HSE06 predicts that a titanium dopant on a vanadium site (Ti_V) (site 2 of 2) in rhombohedral VSc3O6 (space group R-3) (sublattice concentration 1/4) (remark: doubtful: it includes the strain energy of another functional's geometry) has an energy of substitution of -0.5 eV.
HSE06 predicts that Pd substituting for Pt (site 2 of 2) in La3IrPt2 (space group C2/m) (1 in 12) (remark: doubtful: it includes the strain energy of another functional's geometry) has an energy of substitution of 0.6 eV.
HSE06 gives a cobalt dopant on a zinc site (CoZn) in tetragonal SnZnAu2Sr (space group I-4m2) (sublattice concentration 1/5) an energy of substitution of 0.6 eV.
BEEF-vdW gives a mercury dopant on an aluminum site (HgAl) (6-fold site) in rhombohedral Al7Nb6 (space group R-3m) (sublattice concentration 1/28) (remark: doubtful: it includes the strain energy of another functional's geometry) an energy of substitution of 1.2 eV.
PBEsol predicts that Re substituting for Si in orthorhombic BeSiN2 (space group Pna21) (1 in 8) (remark: doubtful: two programs disagree under PBEsol) has an energy of substitution of 6.7 eV.
TM predicts that an iridium dopant on a copper site (IrCu) in hexagonal SnCu3 (space group P63/mmc) (sublattice concentration 1/18) (remark: doubtful: it includes the strain energy of another functional's geometry) has an energy of substitution of 0.1 eV.
HSE06 gives a zinc dopant on a mercury site (ZnHg) (site 1 of 3) in orthorhombic Hg5O4Br2 (space group Ibam) (sublattice concentration 1/20) an energy of substitution of -2.2 eV.
PBEsol gives Cd substituting for Al in Pd2Al (space group Pnma) (1 in 8) an energy of substitution of 1.8 eV.
PET-MAD-S 1.6 (machine-learned potential) gives a tantalum dopant on a niobium site (TaNb) in tetragonal Al3Ga3Nb2 (space group P-4m2) (sublattice concentration 1/8) an energy of substitution of 0.5 eV.
PBEsol predicts that a titanium dopant on a cadmium site (TiCd) in zinc-blende cadmium(II) selenide (space group F-43m) (sublattice concentration 1/16) has an energy of substitution of 0.3 eV.
MACE-MPA-0 (machine-learned potential) predicts that an iodine dopant on a tellurium site (ITe) (next to 3 In, 2 Pb and 1 Th) in monoclinic PbIn2ThTe4 (space group P2/m) (sublattice concentration 1/16) has an energy of substitution of -0.2 eV.
SevenNet-0 (machine-learned potential) predicts that a hydrogen dopant on an oxygen site (HO) in anti-ThCr2Si2-type BiLa2O2 (sublattice concentration 1/10) has an energy of substitution of 4.3 eV.
HSE06 predicts that a tantalum dopant on a hafnium site (TaHf) in rhombohedral Ti2ZrHfN4 (space group R-3m) (sublattice concentration 1/4) (remark: doubtful: it includes the strain energy of another functional's geometry) has an energy of substitution of 1.5 eV.
r²SCAN+rVV10 predicts that Ba substituting for Cs in CsPbAs (space group Cm) (1 in 12) (remark: doubtful: it includes the strain energy of another functional's geometry) has an energy of substitution of -0.3 eV.
PET-OMat-S (machine-learned potential) predicts that a cadmium dopant on an indium site (CdIn) in monoclinic InAg3 (space group C2/m) (sublattice concentration 1/8) has an energy of substitution of -0.1 eV.
HSE06 predicts that As substituting for Sn (8-fold site) in BaPtSn3 (space group I4mm) (1 in 15) has an energy of substitution of 0.1 eV.
HSE06 predicts that Al substituting for Ga in YPd5Ga (space group P4/mmm) (1 in 4) has an energy of substitution of -0.4 eV.
r²SCAN+SOC predicts that a mercury dopant on a gallium site (HgGa) (5-fold site) in tetragonal Al4Ga3ZnLa2 (space group P-4m2) (sublattice concentration 1/12) (remark: doubtful: it includes the strain energy of another functional's geometry) has an energy of substitution of -0.2 eV.
HSE06 gives Ag substituting for Cu (6-fold site) in Ti3Cu3O (space group Fd-3m) (1 in 12) an energy of substitution of 0.6 eV.
r2SCAN gives a gallium dopant on a germanium site (GaGe) (site 2 of 2) in rhombohedral Ge2ZrTiO6 (space group R3m) (sublattice concentration 1/6) an energy of substitution of 0.5 eV.
MACE-MPA-0 (machine-learned potential) gives a nickel dopant on a gold site (NiAu) in rhombohedral InAuPdLa (space group R3m) (sublattice concentration 1/8) an energy of substitution of 0.9 eV.
mBEEF predicts that a cadmium dopant on an aluminum site (CdAl) (site 2 of 4) in rhombohedral Zr2HfAl4C6 (space group R3m) (sublattice concentration 1/16) (remark: doubtful: it includes the strain energy of another functional's geometry) has an energy of substitution of 3.7 eV.
HSE06 gives a bismuth dopant on an arsenic site (BiAs) in trigonal Ti3Zr3SiAs2 (space group P31m) (sublattice concentration 1/6) an energy of substitution of 2.5 eV.
PBEsol predicts that a palladium dopant on a silicon site (PdSi) in tetragonal yttrium disilicide (sublattice concentration 1/20) has an energy of substitution of -2.4 eV.